{"formula": "TaSbO5", "sg": "Cmcm, orthorhombic", "xc": "GGA-PBE", "bulk modulus B [GPa]": 191}
{"formula": "CuAu-I AlGaAs2", "xc": "GGA-PBEsol", "bulk modulus B [GPa]": 72}
{"formula": "hexagonal zinc telluride", "sg": "P63mc, hexagonal", "xc": "GGA-PBEsol", "bulk modulus B [GPa]": 51, "lab value": "ZnTe (cubic ZnS type, F-43m): bulk modulus 51 GPa (mean cation polyhedral modulus, equals crystal's by symmetry)"}
{"formula": "Sr2H2ClBr", "sg": "P4mm", "xc": "SevenNet-l3i5 (machine-learned potential)", "bulk modulus B [GPa]": 31}
{"formula": "RhCo", "sg": "P3m1, trigonal", "xc": "SevenNet-l3i5 (machine-learned potential)", "bulk modulus B [GPa]": 207}
{"formula": "LiAlPtSn", "sg": "F-43m, cubic", "xc": "GGA-PBEsol", "bulk modulus B [GPa]": 108}
{"formula": "YAlAs2", "sg": "P4/mmm, tetragonal", "case": "keeping the ScAlAs2 lattice", "xc": "LDA", "bulk modulus B [GPa]": 130}
{"formula": "KAgCl2 (potassium dichloroargentate(I))", "sg": "P4/mmm, tetragonal", "xc": "GGA-PBEsol", "bulk modulus B [GPa]": 33}
{"formula": "isoferroplatinum (Pt3Fe)", "xc": "EAM (force field)", "remark": "not the ground state", "bulk modulus B [GPa]": 275}
{"formula": "WMoSe2Te2", "sg": "P-6m2, hexagonal", "xc": "optB88-vdW", "bulk modulus B [GPa]": 42}
{"formula": "Mg (elemental magnesium)", "sg": "Fm-3m, cubic", "xc": "MEAM (force field)", "bulk modulus B [GPa]": 37, "lab value": "Mg (P63/mmc): bulk modulus 34 GPa (polycrystal, 298 K, approximate)"}
{"formula": "ZrSiO4 (zirconium(IV) silicate)", "sg": "F-43m, cubic", "xc": "PET-MAD-S 1.6+D3(BJ) (machine-learned potential)", "bulk modulus B [GPa]": 106, "lab value": "ZrSiO4 (phase not stated): bulk modulus 228 GPa"}
{"formula": "ScAlAs2", "sg": "P4/mmm, tetragonal", "xc": "GGA-PBEsol", "bulk modulus B [GPa]": 87}
{"formula": "Ti3SiC4", "sg": "P-43m, cubic", "xc": "SevenNet-l3i5 (machine-learned potential)", "bulk modulus B [GPa]": 164}
{"formula": "delta-hafnium(III) nitride", "xc": "GGA-PBE", "bulk modulus B [GPa]": 270, "lab value": "bulk modulus 306 GPa (rock salt, from single-crystal elastic constants)"}
{"formula": "NbW2Mo", "sg": "Pmmm, orthorhombic", "xc": "PET-OMat-S (machine-learned potential)", "bulk modulus B [GPa]": 254}